formula; space group; theory; remark; In2Ga4PAs5–In2Ga4PSb5 mixing energy (Pm endmembers as reference) [meV atom⁻¹]
In2Ga4PSb4As; Pm; RPBE; doubtful: it includes the strain energy of another functional's geometry; 12.57